Within hybrid DFT (HSE06), Nb on Si's site in diamond cubic Si (space group Fd-3m) (charge 0, spin 1/2, about D2d symmetry, nucleus: Si with 4 Si at 2.35 to 2.36 Å, 4.5 Å from the atom with the most spin, mean of 4 alike) is found to have a net spin on the atom (in its Voronoi cell) of 0.003 electrons.